DFT results

r²SCAN run on amorphous mixed oxide of indium, gallium and zinc in the atomic proportions 2:1:2, O atom (bonded to 2 In and 1 Ga; 3.50 Å from the defect) at interstitial H (charge +1; as a hydroxyl; nearest metals In at 2.5 Å, In at 2.5 Å, In at 2.7 Å, Zn at 3.0 Å and In at 3.3 Å) (remark: such values missed their lab check; a learned potential made the glass) finished: quadrupole coupling C_Q of ¹⁷O = 6.11 MHz, field-gradient asymmetry η = 0.46
DD-PBE0 on HSE06 geometries run on HZO (Pc), Al_Hf-Hᵢ pair, polar orthorhombic phase, Hf and Zr in alternate (001) planes, charge +1, spin 1/2, about C1 symmetry, nucleus: Hf with 7 O at 2.08 to 2.22 Å, 2.13 Å from the atom with the most spin (remark: a lower, rearranged state exists) finished: net spin on the atom (in its Voronoi cell) = -0.014 electrons
rev-vdW-DF2 run on reaction chd* → cyclo[CH2CHCHCHCHCH]* + H* on Ru(0001) precovered with 2.5 acac per nm², 1.59 nm² cell, acac: acetylacetonate, chd: 1,3-cyclohexadiene finished: C-H distance in the transition state (breaking bond) = 1.38 Å, magnitude of the transition state's imaginary frequency (rigid slab) = 483 cm-1, net Bader charge on the adsorbate in the transition state = -0.33 e
GGA-PBEsol run on amorphous InGaZnO₄ surface with 6.9 OH groups per nm², band of the bend of OH bonded to Ga and In (mixed with the C-C stretch of CH3 bonded to C; the higher in wavenumber of 2 such; 2 modes per cell) at the reacting site after the step O-H* + Si(OEt)4 → O-Si(OEt)3* + EtOH, supercell cross-section 1.2 nm² (remark: such values missed their lab check in r2SCAN+rVV10; one small patch, and a learned potential made the glass; the product may have lower forms) finished: harmonic wavenumber (intensity-weighted mean) = 930 cm-1
r2SCAN+rVV10 run on one V adatom on free-standing monolayer 1H-MoS₂ with one Mo replaced by Re, at the minimum-energy position (remark: a lower state that displaces an atom of the sheet isn't counted) finished: Hirshfeld moment of V = 0.00 μB, net spin moment = 0.0 μB
optB86b-vdW on r2SCAN geometries run on NiSi (Pnma), Ir migration by the vacancy mechanism, starting from Ir on Si's site and a vacancy of Si, whose lowest pair has Ir moved to Ni's site, axes b < a < c, rich limits set by the pure elements or spontaneous vacancies, ignoring other compounds (remark: the same calculation in r2SCAN missed its lab check; diffusion in real samples may be far faster) finished: activation energy of diffusion with equilibrium vacancies (Ni-rich) = 1.32 eV, activation energy of diffusion with equilibrium vacancies (Si-rich) = 2.30 eV
GGA-PBEsol run on Zn_4 cluster on the clean RuO₂(110) surface, lowest-energy 3D or upright configuration (remark: the slab's magnetism may be an artefact) finished: shortest Zn-Zn distance within the cluster = 2.49 Å, shortest distance to a surface O atom = 1.87 Å, net Bader charge on the cluster = 1.75 e, net Hirshfeld spin moment on the cluster = 0.0 μB, adhesion energy against the free cluster frozen in this shape (positive if bound) = 4.70 eV
r²SCAN run on amorphous In-Ga oxide (In:Ga = 1:2), Ga atom (bonded to 4 O; 2.48 Å from the defect) at interstitial H (charge -1; as a hydroxyl; nearest metals Ga at 2.5 Å, In at 2.6 Å, Ga at 2.8 Å, In at 2.9 Å and Ga at 2.9 Å) (remark: such values missed their lab check; a learned potential made the glass; metals trap two of the electrons, and in HSE06 such forms are almost never as stable as charge +1; includes a lasting rearrangement of the glass) finished: quadrupole coupling C_Q of ⁷¹Ga = 18.0 MHz, field-gradient asymmetry η = 0.31
ωB97M-V//r2SCAN+rVV10 run on fluorinated α-phase Al₂O₃(0001) with 10.2 F per square nanometre, ligand transfer F* + SiHCl(CH3)2 → H* + SiFCl(CH3)2, which hands H to a top Al atom (originally bonded to 2 O and 2 F), 1.37 nm^2 surface supercell (remark: r2SCAN+rVV10 missed its lab check on barriers; the starting site has a lower form) finished: activation barrier (from the adsorbed state) = 0.78 eV, transition-state energy (relative to the separated reactants) = 0.26 eV, reverse barrier (from the adsorbed products) = 0.59 eV
r²SCAN run on F migration along the N-terminated Rh(111)/TiN(111) coincidence interface, commensurate 16:13 interface supercell, rotated 13.9°, TiN strained -0.4%/-0.4% (remark: this method missed its lab check; an idealized interface; metastable, as the host can rebuild around the defect; some host atoms leave their sites in the lowest form) finished: energy of the interstitial F above the most stable state of F there = 1.81 eV
transition-state theory on r2SCAN+rVV10 run on β-Si₃N₄(0001) with F and NH coverages of 6.0 and 6.0 nm⁻², respectively, etch step (*N)SiF3 + Cl(g) → *N• + SiClF3(g) (Cl• breaking the last Si-N back bond, from the Si side; once the site has reacted with 2 HF), 1.50 nm^2 surface supercell (remark: this method missed its lab check on barriers; semilocal DFT tends to lower or remove radicals' barriers) finished: log10 of the rate constant of crossing the barrier in s⁻¹ (from the adsorbed state, 25 °C) = 2.4, log10 of the rate constant of crossing the barrier in s⁻¹ (from the adsorbed state, 250 °C) = 6.6, log10 of the rate constant of crossing the barrier in s⁻¹ (from the adsorbed state, 600 °C) = 8.9
r²SCAN run on Zn_In with added H near the a-HfO₂/a-In₂O₃ interface, at a depth of 3.1 Å in amorphous In₂O₃ from interface 1 (remark: one site in one model; this method missed its lab check) finished: O-H bond length (charge state +2) = 0.985 Å, harmonic O-H stretch wavenumber (charge state +2) = 3351 cm-1, anharmonic O-H stretch wavenumber (charge state +2) = 3066 cm-1, harmonic O-D stretch wavenumber (charge state +2) = 2439 cm-1, anharmonic O-D stretch wavenumber (charge state +2) = 2290 cm-1
r2SCAN with semicore states run on indium zinc oxide (amorphous, 1 In per 3 Zn), O atom (bonded to 1 In and 3 Zn at 1.92 to 2.13 Å), melt-quench model no. 6, without defects (remark: such values missed their lab check; a learned potential made the glass; the sign means little, as η is near 1) finished: quadrupole coupling C_Q of ¹⁷O = 1.93 MHz
optB88-vdW//rev-vdW-DF2 run on CH₃CCCCH₂ adsorbed on the AlCl-precovered (4.9 nm⁻²), Al/Rh-terminated RhAl(110) surface, cell cross-section 1.01 nm^2 (remark: the same calculation in rev-vdW-DF2 missed its lab check on clean surfaces; an adsorbed state may be short-lived) finished: formation energy (against CH4(g) and H2(g)) = 6.78 eV, change in adsorption energy from the clean surface (positive if weaker) = 0.92 eV
DD-r2SCAN run on low quartz (silica), Hf_Si-Oᵢ pair, most favourable atomic arrangement for each defect charge (remark: depends on the cell's size; not checked against measurements) finished: relaxation volume (charge -2, Fermi level at the valence band top) = 46.9 Å³, relaxation volume (charge -2, Fermi level at the conduction band bottom) = 5.6 Å³, slope of the formation energy with tensile biaxial strain in the (001) plane (charge -2, Fermi level at the valence band top) = -268 meV/%, slope of the formation energy with tensile strain under uniaxial stress along [100] (charge -2, Fermi level at the valence band top, minimum over orientations) = -132 meV/%, slope of the formation energy with tensile strain under uniaxial stress along [100] (charge -2, Fermi level at the valence band top, maximum over orientations) = -94 meV/%
r2SCAN+rVV10 run on pristine monoclinic HfO₂(1̄11), surface Hf atom (bonded to 6 O, and to N of the adsorbate; 0.9 Å below the adsorbate-free surface's top heavy atom; one of 3 alike) beside the adsorbed product of the step Ta(NMe2)5 → Ta(NMe2)4* + NMe2*, adsorption density 0.76 nm⁻² (remark: the product may have lower forms) finished: shortest bond length Hf-O = 2.04 Å, longest bond length Hf-O = 2.40 Å, bond length Hf-N (to the adsorbate) = 2.33 Å